Compound & Symmetry & System & expt. & Theory & Result \\
\hline
Ba6Cd2Zn & Fmmm & (010) surface & - & DFT (r2SCAN) & surface energy 0.26 J/m2 \\
dolomite-type SrSnB2O6 & R-3 & - & - & Boltzmann equation in the hybrid HSE06 & share of the lattice thermal conductivity that is tunnelling between modes at 300 K by the Boltzmann equation in HSE06 2.81 %; ratio of the best direction's lattice thermal conductivity to the worst's at 300 K by the Boltzmann equation in HSE06 1.66; lattice thermal conductivity in its worst direction at 300 K by the Boltzmann equation in HSE06 5.39 W/(m K); mean width of the phonons, as a share of their frequency, at 300 K by the Boltzmann equation in HSE06 1.39 %; mean lattice thermal conductivity in HSE06 at 300 K 7.75 W/(m K) \\
(100) Ga3Ra3N5 surface & C2/c & - & - & DFT (r2SCAN) & ionization energy 1.91 eV \\
B1 beryllia & - & - & BeO (wurtzite, P63mc): shear modulus = 167 GPa; BeO (α, P63mc): Young's modulus = 386 GPa (99.5% BeO ceramic) & DFT (r2SCAN) & shear modulus 159 GPa; Young's modulus 397 GPa \\